First-principles data

| Compound | Symmetry | Case | Method | Remark | Result |
|---|---|---|---|---|---|
| HgGa4Sb4Te(0001) surface | R3m | top layer a half-occupied layer of Hg, then Sb, from the bulk band edges | r2SCAN+rVV10 | - | ionization energy 4.5 eV |
| melilite-type Ba2CoGe2O7(101) surface | - | top layer O (out of GeO), then Ba, 2 O, Ge (out of GeO) and CoO | r2SCAN+U | - | surface energy 0.8 J/m2 |
| strontium calcium tin telluride (Sr2CaSnTe4) | P2/m | (10-1) face, top layer SrSnTe2, then SrCaTe2, from the bulk band edges | HSE06 | - | ionization energy 4.9 eV |
| palladium phosphide (PdP3) | Im-3 | (211) face, top layer P, then P and 2 Pd and, on the other side, top layer P, then P, P and Pd2P2 | r2SCAN | - | mean surface energy 0.89 J/m²; mean tensile surface stress averaged over directions 0.8 N/m |
| AsP5 | Cm | Se at the P position, site at 0.26 0 0.14, multiplicity 2, Wyckoff letter a | r2SCAN+rVV10 with HSE06 band edges | - | zero phonon line (hole capture at charge -1) 0.50 eV; relaxation energy (hole capture at charge -1) 0.27 eV; mean phonon energy (hole capture at charge -1) 19 meV; lower bound on the Huang Rhys factor (hole capture at charge -1) 14.3; classical barrier to nonradiative capture (hole capture at charge -1) 0.05 eV |
| Cu2HgSnTe2Se2 | C2 | (001) surface, ending in half a plane of Hg over Te | r2SCAN+rVV10 | - | outer atoms move out from slab middle (Hg) -1.20 Å |
| Bi2(SeO3)3 | P21/c | interstitial O | DD-RSH-CAM | further charges may be stable | transition level above valence band (0/-2) 3.78 eV; transition level below conduction band (0/-2) 2.08 eV |
| Li4SrP2 | R-3m | Sr on Li's site, site 6c at 0 0 0.43, in the growth that favours it most | r2SCAN with HSE06 band edges | - | formation energy with Fermi level at valence band top (charge +1) 0.06 eV; formation energy with Fermi level at valence band top (charge 0) 1.68 eV |
| BaTa2V2O11 | R-3m | O vacancy, site 9d at 0.5 0 0.5 | r2SCAN with HSE06 band edges | further charges may be stable; By its imaginary polar vibration the perfect crystal would distort at 0 K, and these numbers are for the undistorted form | zero phonon line (hole capture at charge +1) 3.23 eV; relaxation energy (hole capture at charge +1) 1.21 eV; mean phonon energy (hole capture at charge +1) 90 meV; lower bound on the Huang Rhys factor (hole capture at charge +1) 13.5; classical barrier to nonradiative capture (hole capture at charge +1) 0.84 eV; emission peak if radiative (hole capture at charge +1) 2.02 eV |
| BeSiAsP | I212121 | Be vacancy, in the growth limit that most favours this defect | r2SCAN with HSE06 band edges | further charges may be stable | formation energy with Fermi level at valence band top (charge +2) 2.36 eV; formation energy with Fermi level at valence band top (charge +1) 2.82 eV; formation energy with Fermi level at valence band top (charge 0) 2.77 eV; formation energy with Fermi level at valence band top (charge -1) 3.11 eV; formation energy with Fermi level at valence band top (charge -2) 3.86 eV |
| SrHf0.875Zr0.125O3 | I4/mcm | random alloy | r2SCAN | The cell didn't keep the structure that is given, since the atoms of one kind of site moved 0.35 Å together, so its values are those of a distorted form | mixing energy -3.5 meV/atom; interaction parameter -0.159 eV per shared site; density 7.34 g/cm³; volume above Vegard's law 0.0 % |
| β-SnS | Cmcm | Cl at the S position | HSE06 | By its imaginary polar vibration the perfect crystal would distort at 0 K, and these numbers are for the undistorted form | transition level above valence band (+1/0) 0.56 eV; transition level below conduction band (+1/0) 0.00 eV |
| α-quartz GeO2 | - | Ge self-interstitial | r2SCAN with HSE06 band edges | further charges may be stable | zero phonon line (electron capture at charge +4) 3.79 eV; relaxation energy (electron capture at charge +4) 1.12 eV; mean phonon energy (electron capture at charge +4) 28 meV; lower bound on the Huang Rhys factor (electron capture at charge +4) 39.6; classical barrier to nonradiative capture (electron capture at charge +4) 1.58 eV; emission peak if radiative (electron capture at charge +4) 2.67 eV |
| Tm3B5O12 | Pmna | H interstitial, in the growth limit that most favours this defect | r2SCAN with HSE06 band edges | - | formation energy with Fermi level in mid gap 1.16 eV |
| cesium terbium dysprosium sulfide (Cs3Tb2DyS6) | C2/m | Cs-on-Tb antisite, in the growth limit that most favours this defect | r2SCAN+rVV10 with HSE06 band edges | further charges may be stable | formation energy with Fermi level at valence band top (charge -1) 4.09 eV; formation energy with Fermi level at valence band top (charge -2) 5.25 eV |
| monoclinic ZrO2 | - | pair made of Ta at the Zr position and C at the O position | HSE06 | the host may rearrange around C_O–Ta_Zr(+7); C_O–Ta_Zr(+7) may not be converged | net spin moment (charge +7) 0 μB |
| CuAu-I ordered InGaAs2(100) surface | P-4m2 | top layer GaAs, then InAs, from the bulk band edges | r2SCAN+rVV10 | - | ionization energy 5.1 eV |
| Cu2HgSiTe3S(11-1) surface | Cm | top layer a half-occupied layer of Hg, then S, from the bulk band edges | HSE06 | - | electron affinity 4.2 eV |
| SnV4S8 | F-43m | (100) surface, ending in 2 S over 2 S and 2 V | r2SCAN | - | outer atoms move out from slab middle (S) 0.03 Å |
| rock-salt MgS(210) surface | Fm-3m | top layer MgS, then MgS | r2SCAN | - | tensile surface stress averaged over directions 0.8 N/m |
| GdAl intermetallic | Cmcm | (001) face, top layer Gd2Al, then Al | r2SCAN | - | work function 3.3 eV |
| gold tin fluoride (Au2SnF8) | P-1 | (1-11) face, top layer F, then F and AuF, from the bulk band edges | HSE06 | - | electron affinity 6.5 eV |
| BaSc2Si3O10 | P21/m | K on Ba's site, in the growth that favours it most | r2SCAN with HSE06 band edges | further charges may be stable | formation energy with Fermi level at valence band top (charge 0) 1.51 eV; formation energy with Fermi level at valence band top (charge -1) 2.93 eV |
| Zr6FeGa2 | P-62m | (0001) surface, ending in Zr3Fe over Zr3Ga2 and, on the other side, ending in Zr3Ga2 over Zr3Fe | r2SCAN | - | mean surface energy 1.73 J/m²; mean tensile surface stress averaged over directions 1.8 N/m |
| 1T-TiS2(0001) surface | - | top layer S, then Ti, from the bulk band edges | HSE06 | - | electron affinity 5.7 eV |
| Mg4TiN4 | P-1 | interstitial Mg | r2SCAN with HSE06 band edges | further charges may be stable | transition level above valence band (+2/+1) 1.92 eV; transition level below conduction band (+2/+1) 0.87 eV; transition level above valence band (+1/0) 2.65 eV; transition level below conduction band (+1/0) 0.13 eV |
| strontium magnesium molybdenum oxide (Sr2MgMoO6) | I4/m | Mo-on-Mg antisite, in the growth limit that most favours this defect | r2SCAN with HSE06 band edges | further charges may be stable | formation energy with Fermi level in mid gap -5.58 eV |
| platinum indium silicide (Pt5InSi) | P4/mmm | (100) face, top layer a half-occupied layer of Pt2In, then Pt3Si | r2SCAN | - | outer atoms move out from slab middle (Pt) -0.22 Å; outer atoms move out from slab middle (In) -0.08 Å |
| scandium telluride (Sc2Te3) | Fddd | Al at the Sc position, 16g position, fractional coordinates 0.12, 0.12, 0.04, growth environment where the defect forms most readily | r2SCAN+rVV10 with HSE06 band edges | - | formation energy with Fermi level at valence band top (charge 0) 0.51 eV |
| In2GeSe | I-42d | Ge-on-Se antisite, in the growth limit that most favours this defect | r2SCAN+rVV10 with HSE06 band edges | - | formation energy with Fermi level at valence band top (charge 0) 1.48 eV; formation energy with Fermi level at valence band top (charge -1) 1.77 eV |
| BaGa(BO3)F2 | P63/m | (0001) surface, ending in F over Ba, from the bulk band edges | HSE06 | - | ionization energy 7.3 eV |
| V2SiO4(010) surface | Pnma | top layer a half-occupied layer of V, then O | r2SCAN+U | - | moment within spheres of topmost atoms (V) 2.05 μB |